Computed values

When the gas-phase dissociative ionization e⁻ + Si(NMe2)3(OEt) → Si(NMe2)3⁺ + OEt + 2 e⁻ is calculated with B2GP-PLYP-D3(BJ)//ωB97X-D3(BJ) (remark: not checked against measurements; a structure keeps a stray imaginary mode), the thermochemical threshold energy at 0 K is 9.98 eV.

When an O atom (bonded to 3 In and 1 Zn; to 2 In and 1 Zn without the defect; 3.87 Å from the defect) at an O vacancy holding two H (charge +2; as one H on metal and a hydroxyl; the missing O was bonded to 3 In and 1 Zn; nearest metals Zn at 1.9 Å, In at 2.1 Å, In at 2.2 Å, In at 2.4 Å and In at 3.6 Å) in amorphous In-Ga-Zn oxide (In:Ga:Zn = 4:1:1) is calculated with DFT-r2SCAN (remark: not checked against measurements; a learned potential made the glass; without the cell's charged background, about 0.2 eV higher per unit of positive charge; with the core hole its sign may differ), the initial-state O 1s binding-energy shift (relative to its element's mean in the defect-free film) is -0.22 eV and the initial-state O 1s binding-energy shift (relative to the same atom without the defect) is 0.23 eV.

When the gas-phase reaction Cu3I3 → 3 CuI is calculated with r2SCAN-D4//PBE0-D3(BJ) (remark: not checked against measurements), the dissociation enthalpy at 298 K is 565.2 kJ/mol.

We ran DFT-HSE06 on an indium-vacancy complex in diamond cubic silicon in Fd3̄m, #227 (charge -2, spin 1/2, about C2h symmetry, nucleus: Si with 4 Si at 2.36 to 2.38 Å, 3.94 Å from the atom with the most spin, mean of 4 alike) (remark: the isotropic part lacks core polarization) and found that its isotropic ²⁹Si hyperfine coupling a is -9.49 MHz and its axial ²⁹Si hyperfine coupling b (A∥ = a + 2b) is -1.44 MHz.

When the Sc–Au pair (neutral atoms, isolated) (pair energy minus the sum of the isolated-atom energies, lowest state found) is calculated with scalar-relativistic LDA (remark: not checked against measurements), the interaction energy (0.7 Å apart) is 700.6 eV, the interaction energy (0.8 Å apart) is 408.5 eV, the interaction energy (0.9 Å apart) is 245.8 eV, the interaction energy (1 Å apart) is 151.6 eV, the interaction energy (1.1 Å apart) is 94.66 eV and the interaction energy (1.2 Å apart) is 59.24 eV.

We ran DFT-r2SCAN on a Ga atom (bonded to 4 O; 3.52 Å from the defect) at interstitial H (charge -1; as H on metal; nearest metals Ga at 1.5 Å, Zn at 2.2 Å, Zn at 2.3 Å, Zn at 2.9 Å and Zn at 3.4 Å) in amorphous GaZnO_x (Ga/Zn = 1/2) (remark: such values missed their lab check; a learned potential made the glass; usually not the lowest form at this charge) and found that its quadrupole coupling C_Q of ⁷¹Ga is -14.8 MHz and its field-gradient asymmetry η is 0.65.

When the bimolecular gas-phase exchange Al(C₂H₅)₃ + Si₂H₆ → AlH(C₂H₅)₂ + CH₃CH₂SiH₂SiH₃ is calculated with transition-state theory with Eckart tunneling on PBE0-D3(BJ)//ωB97X-D3(BJ) (remark: not checked against measurements), the log10 of the rate constant in cm³ molecule⁻¹ s⁻¹ (100 °C, high-pressure limit) is -25.2, the log10 of the rate constant in cm³ molecule⁻¹ s⁻¹ (200 °C, high-pressure limit) is -23.1, the log10 of the rate constant in cm³ molecule⁻¹ s⁻¹ (300 °C, high-pressure limit) is -21.7 and the log10 of the rate constant in cm³ molecule⁻¹ s⁻¹ (400 °C, high-pressure limit) is -20.7.

We ran rev-vdW-DF2 on tetragonal MoSi₂(112) slab with Si termination and an OH adsorbate layer (periodic surface cell of 1.24 square nanometres) (remark: not checked against measurements; the surface itself rearranges; at best metastable in rev-vdW-DF2) and found that its mean formation energy per adsorbate (14.5 per nm², against H2O(g) and H2(g)) is -0.98 eV and its mean formation energy per adsorbate (19.4 per nm², against H2O(g) and H2(g)) is -0.79 eV.

We ran HSE06 on r2SCAN geometries on an In atom (bonded to 5 O; 2.94 Å from the defect) at interstitial H (charge +1; as a hydroxyl; nearest metals Ga at 2.4 Å, In at 2.6 Å, In at 2.9 Å, Zn at 3.0 Å and Ga at 3.1 Å) in a-In–Ga–Zn–O with cation ratio In:Ga:Zn = 2:3:1 (remark: such values missed their lab check, which had only other elements; a learned potential made the glass; includes a lasting rearrangement of the glass) and found that its quadrupole coupling C_Q of ¹¹⁵In is 247 MHz.

We ran CCSD(T)//ωB97X-D3(BJ) on the gas-phase reaction HCl + cyclo[OSiH2OSiH2OSiH2OSiH2] → HOSiH2OSiH2OSiH2OSiH2Cl (second reactant: a molecular model of a siloxane ring of four Si; surface modeled: silica) (remark: not checked against measurements; part of the path wasn't followed, so the barrier may be higher) and found that its activation enthalpy at 298 K (from separated reactants, singlet path) is 88.7 kJ/mol.

We ran r2SCAN + transition-state theory with r2SCAN vibrations on LaSi2 in I41/amd (stoichiometric crystal) (remark: this method missed its lab check on diffusion in compounds; leaves out a mechanism that could be faster; a lower path may exist) and found that its Arrhenius activation energy at 300 °C of the net-transport (not tracer) diffusivity of La (along c) is 3.35 eV, its log10 of the net-transport (not tracer) diffusivity of La in cm²/s at 100 °C (along c) is -45.7, its log10 of the net-transport (not tracer) diffusivity of La in cm²/s at 300 °C (along c) is -29.9, its log10 of the net-transport (not tracer) diffusivity of La in cm²/s at 400 °C (along c) is -25.5, its prefactor of the net-transport (not tracer) diffusivity of La (along c) is 0.4 cm²/s and its activation volume of the net-transport (not tracer) diffusivity of La (along c) is 1.87 atomic volumes.

When a B atom (in BClH2N; bonded to N and Cl, and to O of the surface) of the adsorbed product of the step O-BCl2* + NH3 → O-BCl(NH2)* + HCl (earlier: BCl3 binds at O-H and loses Cl as HCl) on α-cristobalite SiO2(101) with 4.9 single silanols per nm² (coverage 0.61 per nm²) is calculated with PBEsol ΔSCF on r2SCAN+rVV10 geometries (remark: its lab check passed, but had no case like this; the product may have lower forms), the core-level B 1s binding energy (from the vacuum level of the adsorbate-free surface, calibrated to one measured line) is 198.44 eV.

When a substrate-free HfO₂ film 8 cation layers thick, cut parallel to the (112) plane of the tetragonal P42/nmc crystal (+1.5% biaxially strained bare slab, indexed to a 3.6 × 3.6 × 5.2 Å cell) is calculated with r2SCAN+rVV10 (remark: not checked against measurements; it may have no barrier to the lower form; only metastable; the k-mesh can miss a band edge), the electron affinity (from the bulk band edge, face with the higher vacuum level) is 1.99 eV and the electron affinity (from the bulk band edge, face with the lower vacuum level) is 1.20 eV.

We ran r2SCAN on r2SCAN+rVV10 geometries on the reaction Si-OH + NH3 → Si-NH2 + H2O of one molecule with one Si-OH bond in amorphous Si₃₆O₇₅H₆ cell representing SiO₂ with one OH per six silicon atoms (at a 1.61 Å scissile bond chosen as representative, where the attacked silicon has 4 O ligands and the leaving oxygen binds 1 H and 1 Si at 123° to the bond) (remark: the same calculation in r2SCAN+rVV10 missed its lab check on reaction energies; the glass is a bond-switching model) and found that its reaction energy (from the free gas and the empty glass, with the by-product removed to the gas, negative if favourable) is 0.53 eV.

When the gas-phase oxidative addition Mo(CH2CHCH2)Cp(CO) + HCl → MoH(CH2CHCH2)CpCl(CO) is calculated with transition-state theory with Eckart tunneling on PBE0-D3(BJ)//ωB97X-D3(BJ) (remark: the same calculation in ωB97M-V missed its lab check on rates; part of the path wasn't followed, so the barrier may be higher; overstated, as the saddle lies below the reactants; may be far slower at low pressure), the log10 of the rate constant in cm³ molecule⁻¹ s⁻¹ (100 °C, high-pressure limit) is -9.4, the log10 of the rate constant in cm³ molecule⁻¹ s⁻¹ (200 °C, high-pressure limit) is -9.4, the log10 of the rate constant in cm³ molecule⁻¹ s⁻¹ (300 °C, high-pressure limit) is -9.5 and the log10 of the rate constant in cm³ molecule⁻¹ s⁻¹ (400 °C, high-pressure limit) is -9.8.

We ran r2SCAN with HSE06 band edges on Mo on Nb's site in B-Nb2O5 in C2/c (remark: a further charge may be stable) and found that its highest stable charge is 1 e and its lowest stable charge is -2 e.